{"formula": "second intermediate in the aqueous cleavage of the Si-O bond of Si(OPO(OH)2)(OSiH3)2-OSiH3 (a cluster model of SiO2) by HF2⁻", "case": "3 further explicit waters, etchant at 1 mol/L, associative path; at this point: adduct", "xc": "ωB97M-V/SMD//B3LYP-D4", "Wiberg bond order between the central Si and the leaving O": 0.36, "IAO charge on the central Si atom [e]": 1.93, "leaving-oxygen IAO charge [e]": -0.86, "Wiberg bond index (WBI) for the new Si-F bond": 0.53}
{"formula": "the transition state of the gas-phase ligand exchange WF6 + Zn(C2H5)2 → W(C2H5)F5 + Zn(C2H5)F", "case": "singlet path", "xc": "ωB97X-D3(BJ)", "incipient Zn–F bond distance [Å]": 2.48, "MBO(Zn···F) for the bond being formed": 0.06}
{"formula": "monoclinic ZrO2", "sg": "P21/c", "case": "Li on Zr's site, in its lowest form at each charge", "xc": "DFT (r2SCAN)", "remark": "a doubtful state; the supercell may bias an open shell's anisotropy; not checked against measurements", "lowest eigenvalue of the elastic dipole tensor in charge state 0 (positive for lattice expansion) [eV]": -3.5, "intermediate eigenvalue of the elastic dipole tensor in charge state 0 (positive for lattice expansion) [eV]": 2.6, "largest principal value of the elastic dipole tensor in charge state 0 (positive for lattice expansion) [eV]": 8.0}
{"formula": "β-Si₃N₄(0001) with surface group densities of 6.0 nm⁻² for OH and 6.0 nm⁻² for NH", "case": "etch step (*N)SiF3 + HCl(g) → *NH + SiClF3(g) (HCl breaking the last Si-N back bond; once the site has reacted with 2 HF), computational cell spanning 1.50 nm² in the surface plane", "xc": "RPBE//r2SCAN+rVV10", "remark": "not checked against measurements; the reference surface relaxed to a lower form; the surface is metastable, as it has a lower form", "initial-state adsorption energy Ead (negative for binding) [eV]": -0.10, "E_rxn (non-interacting products minus non-interacting reactants) [eV]": -0.72, "reaction energy from separated reactants to adsorbed products [eV]": -0.57, "desorption energy of the gas-phase product [eV]": -0.15}
{"formula": "4H-silicon carbide", "sg": "P6₃mc, no. 186", "case": "Nb at the Si position, 1×10²⁰ cm⁻³ defects of charge +1 on quasi-cubic Si sites of the 4H lattice, ignoring scattering by free carriers", "xc": "PBEsol (partly with r2SCAN force constants) + T-matrix and Boltzmann transport", "remark": "the same calculation in r2SCAN missed its lab check on dopants that give free carriers; the defect's scattering is probably a little low; from a small supercell, whose images affect the defect strongly", "κ_lat perpendicular to c at 300 K [W/(m·K)]": 167, "phonon thermal conductivity parallel to the c-axis at T = 300 K [W/(m·K)]": 145}
{"formula": "surface reaction MoCl₄_ads → MoCl₃_ads + Cl_ads on Mo(110) with 5.3 × 10¹⁴ cm⁻² of preadsorbed Cl", "case": "1.12 nm² of surface per periodic cell", "xc": "harmonic transition-state theory on RPBE//rev-vdW-DF2", "remark": "the layer rearranges into a higher form than its reference, and a lower one may exist; may be too fast, as any rise to the separated fragments isn't counted; further bonds break past the saddle", "log10 of the reactive sticking probability at 300 °C, assuming no blocking by the layer": 0.0}
{"formula": "single Cs atom on free-standing monolayer 1H-MoS₂ with a V_MoS6 vacancy complex (one Mo and its six S neighbours missing)", "case": "as adsorbed", "xc": "r2SCAN+rVV10", "net Bader charge of Cs [e]": 0.86, "local magnetic moment on the Cs atom from Hirshfeld partitioning [Bohr magnetons]": 0.03, "M_tot [Bohr magnetons]": 5, "shortest Cs–S interatomic distance [Å]": 3.62, "shortest Cs–Mo interatomic distance [Å]": 4.32}
{"formula": "Mo₅Si₃ (pentamolybdenum trisilicide)", "sg": "I4/mcm, no. 140", "case": "Mo_Si-V_Si pair", "xc": "DFT-PBEsol", "remark": "the same calculation in r2SCAN missed its lab check on diffusion in compounds", "activation energy for migration along [001] [eV]": 3.78, "c-axis diffusion activation energy Q, E_f + Em, stoichiometric composition at 300 °C [eV]": 6.73, "activation energy for c-axis migration, measured from the lowest-lying metastable configuration on the path [eV]": 3.12}
{"formula": "gaseous MoClBr", "case": "name: bromochloromolybdenum", "xc": "ωB97M-V//ωB97X-D3(BJ)", "remark": "not checked against measurements", "vertical ionisation energy (VIE) [eV]": 8.80, "adiabatic ionisation energy [eV]": 8.61, "electron affinity at the fixed neutral geometry [eV]": 1.80, "adiabatic EA [eV]": 2.47, "VDE of the anion [eV]": 2.79}
{"formula": "alpha-beryllium oxide", "case": "Mg interstitial defect", "xc": "hybrid DFT (HSE06)", "remark": "the guest may have taken a host atom's site; this charge state isn't settled", "minimum Mg–O interatomic distance in charge state -1 [Å]": 1.90, "minimum Mg–O interatomic distance in charge state -2 [Å]": 1.89}
{"formula": "La in place of Hf at the 180° domain wall on (100) in polar orthorhombic (Pca21) HfO2", "case": "with the tetragonal pattern kept and the polar layers in register, charge -1, defect at (0, 0, 0) of the non-polar parent's cell, one defect per 51 Å² of wall, wall moving with oxygen staying in its cation tetrahedron", "xc": "r2SCAN on r2SCAN+rVV10 geometries", "remark": "not checked against measurements; the wall slides freely from some places; the fixed cell favours places midway through a step; depends on the cell's width; uncorrected for its images' field, which can attract the wall", "Ea for domain-wall motion past the defect (overall, easy direction) [eV]": 0.506, "overall migration barrier of the domain wall past the defect in the harder direction [eV]": 0.514}
{"formula": "atomic Cl adsorbed on Si(100)-(2×1), with one F on each dimer atom", "case": "coverage of 0.85 nm⁻²", "xc": "rev-vdW-DF2//r2SCAN+rVV10", "remark": "not checked against measurements; a bond of the surface opens", "adsorption energy (negative if bound) [eV]": -2.43, "Ead referenced to 0.5 Cl₂ [eV]": -1.02}
{"formula": "free-standing (101) slab of tetragonal (P42/nmc) HfO₂ with 3 cation layers", "case": "hkl in the 3.6 × 3.6 × 5.2 Å cell setting, 4 H₂O/45 Å² adsorbed on each face", "xc": "one-shot HSE06 on r2SCAN+rVV10 orbitals and geometries", "remark": "not checked against measurements", "parent-crystal ΔE vs. bulk monoclinic (P21/c) [meV per cation]": 155.5}
{"formula": "layered hexagonal (held flat) AlN with Mg on 12.5% of the cation sites and Si on 12.5% of the cation sites", "case": "stress-free, one quasi-random Al36Mg6Si6N48 cell", "xc": "r2SCAN+rVV10", "cell volume normalised by the number of cation sites [Å^3]": 19.52, "axial ratio c/a": 1.253}
{"formula": "gas-phase dissociative electron attachment e⁻ + GaMe(AsH3) → Ga(AsH3)⁻ + CH3", "xc": "B2GP-PLYP-D3(BJ)//ωB97X-D3(BJ)", "remark": "not checked against measurements", "thermodynamic energy threshold E_thr at 0 K [eV]": 2.22}
{"formula": "the gas-phase dissociation WCl(NH2) → WCl + NH2", "xc": "ωB97M-V//ωB97X-D3(BJ)", "remark": "not checked against measurements; a ground state's spin is unsure", "0 K bond dissociation energy [eV]": 4.19}
{"formula": "Rh (rhodium)", "sg": "Fm3̄m, no. 225", "case": "titanium on the rhodium sublattice at the γus configuration for (111) slip by 1/6[112̄]", "xc": "RPBE on r2SCAN geometries", "remark": "not checked against measurements", "segregation energy at the site closest to the fault plane (negative = bound) [eV]": 0.012, "segregation energy at the lowest-energy site near the fault (negative = bound) [eV]": -0.119}
{"formula": "TiSi2", "sg": "Fddd", "case": "interstitial Ni", "xc": "RPBE on r2SCAN geometries", "remark": "not checked against measurements", "solution energy of Ni relative to bulk Ni [eV]": 0.51}
{"formula": "non-crystalline In-Zn oxide of metal composition In:Zn = 1:3", "case": "O atom (neighbours In at 2.04 Å (which has 4 O), Zn at 2.13 Å (5 O), Zn at 2.14 Å (5 O), Zn at 2.15 Å (4 O); 2.78 Å from the defect) at an O vacancy holding one H (charge +1; as H on metal; the missing O was bonded to 1 In and 3 Zn; nearest metals In at 1.9 Å, Zn at 2.0 Å, Zn at 2.0 Å, Zn at 2.3 Å and Zn at 3.4 Å)", "xc": "HSE06 on r2SCAN geometries", "remark": "such values missed their lab check; a learned potential made the glass; includes a lasting rearrangement of the glass", "C_Q(¹⁷O) [MHz]": 3.24, "EFG asymmetry parameter η": 0.78}
{"formula": "amorphous SiO₂ with a surface OH density of 4.1 nm⁻²", "case": "adsorbed product of the step O-H* + O-SiH2I* → (O)2SiH2* + HI (earlier: SiH2I2 binds at O-H and loses I as HI), surface coverage 0.69 nm⁻²", "xc": "r2SCAN on r2SCAN+rVV10 geometries", "remark": "one small patch, and a learned potential made the glass; the surface is metastable, as it has a lower form; the product may have lower forms", "ΔE_vac (adsorbate-covered minus adsorbate-free surface) [eV]": 0.02}
{"formula": "silicon-doped, cation-deficient AlN, hexagonal BN-like polymorph with planarity enforced, 6.25% dopant and 2.08% compensating vacancies on cation sites", "case": "unstressed, disorder represented by a single Al₄₄Si₃N₄₈ quasirandom cell", "xc": "DFT-PBEsol", "remark": "the same calculation in HSE06 missed its lab check", "calculated VBM–CBM gap (counting any defect levels) [eV]": 3.1}
{"formula": "polar orthorhombic ZrO₂ with Si substituting for 6.25% of the cations", "case": "(111) film with εxx = εyy = 0% in the film plane, one quasirandom Zr₃₀Si₂O₆₄ supercell, monodomain, index 1 for the long axis, index 3 for the polarization direction relative to fluorite", "xc": "DFT (LDA)", "remark": "not checked against measurements", "elastic stiffness coefficient c11 (Voigt notation) [GPa]": 341, "elastic stiffness coefficient c22 (Voigt notation) [GPa]": 374, "elastic stiffness coefficient c33 (Voigt notation) [GPa]": 381, "elastic stiffness coefficient c23 (Voigt notation) [GPa]": 135, "elastic stiffness coefficient c13 (Voigt notation) [GPa]": 123, "elastic stiffness coefficient c12 (Voigt notation) [GPa]": 136}
{"formula": "the first intermediate in the aqueous cleavage of the Ge-H bond of GeF3-H by HF2⁻", "case": "3 further explicit waters, etchant at 1 mol/L, associative path; at this point: adduct", "xc": "B3LYP-D4/C-PCM", "r(Ge–H_leaving) [Å]": 1.519}
{"formula": "clean Ru(0001) surface", "case": "reaction RuCp2 → C10H9Ru* + H* (by C-H scission; RuCp2 = bis(cyclopentadienyl)ruthenium) at a full inhibitor layer of bis(dimethylamino)dimethylsilane (bound by SiMe2(NMe2)2 → SiC6H17N2* + ½ H2; 1.9 per nm²), less one molecule per cell,, cell footprint 1.57 nm²", "xc": "optB88-vdW//r2SCAN+rVV10", "remark": "not checked against measurements", "reaction energy from the separated reactants to the adsorbed products [eV]": -1.41}
{"formula": "the 180° domain wall on (10-10) in wurtzite GaN", "case": "the zigzag inversion boundary IDB*, at -3% biaxial strain across the polar axis", "xc": "r2SCAN+rVV10", "remark": "not checked against measurements; small changes of the gap are unreliable", "calculated VBM–CBM gap (of a single domain, on the supercell's k-mesh) [eV]": 2.4, "calculated VBM–CBM gap (with the walls, on the supercell's k-mesh) [eV]": 2.5, "VBM position relative to the single-domain VBM [eV]": -0.02, "conduction-band edge shift relative to a single domain [eV]": 0.07}
{"formula": "CuAl₂ (copper dialuminide)", "sg": "I4/mcm, no. 140", "case": "O diffusing interstitially, parallel to [001] (fastest direction), O₂ pressure of 1 bar, dilute-solution approximation, ignoring compound precipitation", "xc": "r2SCAN + harmonic transition-state theory", "remark": "not checked against measurements; beyond the dilute limit, so only a formal value", "log₁₀[Φ/(atoms m⁻¹ s⁻¹)] at 100 °C": 53.3, "log₁₀[Φ/(atoms m⁻¹ s⁻¹)] at 400 °C": 37.5, "log₁₀[Φ/(atoms m⁻¹ s⁻¹)] at 800 °C": 30.2}
{"formula": "Si-H bond cleavage in Si(GeH₃)₂(OH)-H (SiGe cluster model) by aqueous OH⁻", "case": "3 additional explicit water molecules, 1 M etchant, associative mechanism", "xc": "ωB97M-V/C-PCM//B3LYP-D4", "remark": "this method missed its lab check; the change with temperature is unreliable", "log10 of the per-bond transition state theory rate in s⁻¹ at 80 °C in 1 M etchant": 4.9}
{"formula": "gas-phase dissociation SnMe3Et⁺ → SnMe2Et⁺ + CH3", "xc": "ωB97M-V//ωB97X-D3(BJ)", "remark": "not checked against measurements", "energy of dissociation at 0 K [eV]": 1.09}
{"formula": "SiPh(OMe)3 adsorbed on bare Cu2O(111)", "case": "molecularly adsorbed at 0.81 per nm²", "xc": "rev-vdW-DF2//r2SCAN+rVV10", "remark": "not checked against measurements; the surface is metastable, as it has a lower form", "adsorption energy (negative if bound) [eV]": -1.97}
{"formula": "gaseous RhH(PF3)", "case": "name: hydrido(trifluorophosphine)rhodium", "xc": "ωB97M-V//ωB97X-D3(BJ)", "proportion of Rh 4d character in the vertically ionised molecular orbital [%]": 80, "proportion of Rh 5s character in the vertically ionised molecular orbital [%]": 10, "root-mean-square orbital radius r_rms of the electron removed by vertical ionization [Å]": 1.3}
{"formula": "BeTe", "sg": "F-43m", "case": "antiphase boundary on (110)", "xc": "LDA on r2SCAN geometries", "remark": "not checked against measurements", "planar fault energy [mJ/m²]": 1853}
{"formula": "PtAl", "sg": "P2₁3, no. 198", "case": "N interstitial defect", "xc": "DFT (r2SCAN)", "relaxation volume in a 216-site supercell [Å^3]": 11.9, "shortest defect–Al distance [Å]": 1.81, "Bader charge of the N defect atom [e]": -1.69}